First-principles data

At the DD-PBE0 level, ZrMnCu2S4 [Fmm2] shows a calculated band gap of 1.71 eV.

According to LDA, PdSrP [I41md] (-0.5% uniaxial strain along [100]) has a mean atomic volume of 20.6 Å^3/atom.

At the PET-MAD-S 1.6 (machine-learned potential) level, Ag2PdNiO4 [P2/m] shows a mean atomic volume of 12.5 Å^3/atom.

At the MACE-MPA-0 (machine-learned potential) level, Ru4ZrSi3 [P4/mmm] shows a second-order elastic constant C44 of 95.68 GPa, a Poisson's ratio (Voigt–Reuss–Hill average) of 0.321, a polycrystalline P-wave velocity of 6.928 km s⁻¹, a polycrystalline transverse sound velocity of 3.560 km s⁻¹ and a Debye temperature from elastic wave velocities of 495.0 K.

At the HISS level, In2GeTe [I-42d] (-1.6% biaxial strain in the (001) plane) shows a calculated band gap of 0.83 eV.

At the HSE06 level, half-Heusler TiIrAs [F-43m] shows a lowest optical phonon frequency at Γ (imaginary shown as negative) of 211.5 1/cm.

According to HSE06, Ta2GeC [P63/mmc] has a mean atomic volume of 14.1 Å^3/atom.

According to PET-OMat-S (machine-learned potential), Cu2RuAl3Co2 [I4mm] (remark: doubtful: it relaxed to a cell whose proportions differ from the given one's by over 8%) has a mean atomic volume of 12.5 Å^3/atom.

According to LDA, CdAs2 [I4122] has a lowest optical phonon frequency at Γ (imaginary shown as negative) of 48.65 1/cm.

At the PBEsol+D3 level, CO2 [P42/mnm] (at 6 GPa) shows a lowest optical phonon frequency at Γ (imaginary shown as negative) of 157.3 1/cm.

At the r2SCAN+D3(BJ) level, NbPt [Pmma] (+1.6% uniaxial strain along [001]) shows a mean atomic volume of 16.1 Å^3/atom.

At the TM level, Zn2AuBa [R-3m] shows a mean atomic volume of 24.4 Å^3/atom.

According to N12, V3Cu2 [I4/mmm] has a density of states within about 0.4 eV of the Fermi energy of 0.813 states/eV per atom.

According to PBEsol, La3Bi6SbAs2 [C2/m] has a mean atomic volume of 27.9 Å^3/atom.

At the r2SCAN-L level, Ga3In2P4As [R3m] shows a reciprocal of the direction-averaged inverse hole effective mass of 0.214 m_e.

According to vdW-DF3-opt1, In3Ni3Rh3ScY2 [Imm2] (+1% biaxial strain in the (010) plane) has a calculated band gap of 0.00 eV.

At the r2SCAN+rVV10 level, ZrSeS [Cm] shows a ZrS2–ZrSe2 mixing energy (P63mc endmembers as reference) of 3.987 meV atom⁻¹.

At the vdW-DF-cx level, In2LiAsS2 [I-4m2] shows a mean atomic volume of 25.0 Å^3/atom.

At the LDA level, TiAs [P63/mmc] shows a mean atomic volume of 16.4 Å^3/atom.

According to HSEsol, Ga3InP2Sb2 [Pm] has a Debye temperature from elastic wave velocities of 304.8 K.

According to TM, NbTa2AsB2 [Amm2] has a mean atomic volume of 14.1 Å^3/atom.

At the r²SCAN level, Sc3CdC [Pm-3m] shows a lowest optical phonon frequency at Γ (imaginary shown as negative) of 124.7 1/cm.

According to HSE06, CsRbGeCl4 [I4mm] (+1% uniaxial strain along [110]) has a length of lattice vector a of 5.280 Å, a unit cell dimension c of 16.96 Å, a density ρ of 3.041 g/cc, a mean nearest-neighbour distance of 2.847 Å, a d_min(Ge–first shell) of 2.507 Å and a longest center-to-vertex distance in the Ge coordination polyhedron of 2.889 Å.

At the PBEsol level, LiPbSeI [R3m] shows an average electron effective mass of 0.29 m_e.